Computed values

Sr₂PtAs₂ (031) surface (#71); DFT (r2SCAN); specific surface energy 0.69 J/m^2